Computed values

We ran r2SCAN+D3(BJ) on a two-dimensional (2D) nanosheet of rhombohedral Hf₂TaS₃Se₃ (R3, rhombohedral) (2-layer stack) and found that its DOS near EF (about ±0.2 eV) is 0.418 states/eV per atom.
When the (110) surface of tetragonal Ca₄Mg (I4/m, tetragonal) (thickness t = 6.8 Å) is calculated with HSE06, the DOS near EF (about ±0.2 eV) is 0.976 states/eV per atom.
When Sc4TiIn5 (P4/mmm) is calculated with GGA-PBEsol, the DOS near EF (about ±0.2 eV) is 0.741 states/eV per atom, the electron spin polarization in an energy window around EF is 29.93 % and the maximum local spin moment is 0.354 Bohr magnetons.
When the (110) surface of Hf3FeRh2 (P4/mmm) (8.8 Å film) is calculated with LDA (remark: doubtful), the DOS near EF (about ±0.2 eV) is 0.588 states/eV per atom and the maximum local spin moment is 0.004 Bohr magnetons.
We ran GGA-PBEsol on the (100) surface of tetragonal MgTi₂Ga₂ (P4/mbm, tetragonal) (thickness t = 10.4 Å) and found that its DOS near EF (about ±0.2 eV) is 0.931 states/eV per atom.
When the (111) surface of cubic tantalum dihydride (Fm3̄m, cubic) (thickness t = 15.6 Å) is calculated with LDA, the DOS near EF (about ±0.2 eV) is 0.356 states/eV per atom.
When the (010) surface of orthorhombic CoNi₂Te₂ (Ibam, orthorhombic) (thickness t = 20.7 Å) is calculated with GGA-PBEsol, the DOS near EF (about ±0.2 eV) is 0.676 states/eV per atom.
We ran r²SCAN on a slab model of the (100) surface of La₂Rh₂Bi (approximately 8 Å thick, indexed in the unit cell of the ordered structure) and found that its DOS near EF (about ±0.2 eV) is 0.361 states/eV per atom.
We ran r2SCAN+rVV10 on the (100) surface of tetragonal W₂RuNi (I4/mmm, tetragonal) (thickness t = 5.7 Å) and found that its DOS near EF (about ±0.2 eV) is 0.874 states/eV per atom.
When the (010) surface of orthorhombic Pt₆Cu₅Al (Cmmm, orthorhombic) (thickness t = 5.9 Å) is calculated with HSE06, the DOS near EF (about ±0.2 eV) is 0.394 states/eV per atom.
When the (101̄0) surface of hexagonal LuPdAl (P6̄2m, hexagonal) (thickness t = 18.6 Å) is calculated with HSE06, the DOS near EF (about ±0.2 eV) is 0.511 states/eV per atom.
When the (100) surface of tetragonal CaHfIr (P4/nmm, tetragonal) (thickness t = 6.7 Å) is calculated with GGA-PBEsol, the DOS near EF (about ±0.2 eV) is 1.019 states/eV per atom.
When a slab model of the (110) surface of HgSb₂ (slab thickness of about 10 Å) is calculated with TM (remark: doubtful), the DOS near EF (about ±0.2 eV) is 0.466 states/eV per atom.
When a slab model of the (112̄0) surface of BaAuGa₂ (slab thickness of about 9 Å, indexed in the ordered cell, Ga atoms nearest the surface replaced with In) is calculated with GGA-PBEsol, the DOS near EF (about ±0.2 eV) is 0.626 states/eV per atom.
We ran r2SCAN+SOC on the (110) surface of tetragonal TiNb₂Ru₃ (P4/mmm, tetragonal) (thickness t = 8.6 Å) and found that its DOS near EF (about ±0.2 eV) is 0.742 states/eV per atom.
We ran HISS+SOC on the (110) surface of cubic TaW₂Mo (F4̄3m, cubic) (thickness t = 6.7 Å) and found that its DOS near EF (about ±0.2 eV) is 0.625 states/eV per atom.
We ran GGA-PBEsol on the (101) surface of tetragonal RuNi₂Al₃ (P4/mmm, tetragonal) (thickness t = 5.6 Å) and found that its DOS near EF (about ±0.2 eV) is 0.646 states/eV per atom.
When tetragonal Ta₅W₄Pt (P4/mmm, tetragonal) is calculated with GGA-PBEsol, the DOS near EF (about ±0.2 eV) is 0.699 states/eV per atom.
We ran HSE06 on a slab model of the (100) surface of Pd₄Au₅ (~8 Å slab cut parallel to {110} of the cubic parent structure, with Zn occupying the outermost Au sites) and found that its DOS near EF (about ±0.2 eV) is 0.308 states/eV per atom.
When the (110) surface of monoclinic Nb₂W₆Mo₃ (C2/m, monoclinic) (thickness t = 8.8 Å) is calculated with BEEF-vdW, the DOS near EF (about ±0.2 eV) is 0.858 states/eV per atom.
When the (001) surface of CeO (Fm-3m) (9.8 Å film) is calculated with HSE06, the DOS near EF (about ±0.2 eV) is 0.622 states/eV per atom.
We ran vdW-DF-C09 on a slab model of the (100) surface of CaIrP (approximately 8 Å thick, indexed in the unit cell of the ordered structure) and found that its DOS near EF (about ±0.2 eV) is 0.433 states/eV per atom.
When SrCaAg (I4mm) is calculated with optPBE-vdW, the DOS near EF (about ±0.2 eV) is 0.914 states/eV per atom, the avg. Fermi velocity vF is 3.931 10⁵ m/s, the modulus of rigidity (Hill average) is 11.60 GPa, the isotropic Young's modulus in the Voigt–Reuss–Hill (VRH) scheme is 29.92 GPa, the elastic stiffness coefficient c11 is 40.59 GPa and the elastic stiffness coefficient c12 is 16.41 GPa.
We ran GGA-PBEsol on the (001) surface of W2Cr (I4/mmm) (13.7 Å film) and found that its DOS near EF (about ±0.2 eV) is 0.893 states/eV per atom.